{"formula": "tetragonal Al3Ti", "sg": "I4/mmm", "case": "Cl on Al's site near Al on Ti's site, tetragonal D0_22-ordered, space group I4/mmm (No. 139)", "xc": "GGA-PBEsol", "remark": "not checked against measurements", "formation energy relative to that of off-center Cl on Ti's site [eV]": -0.15}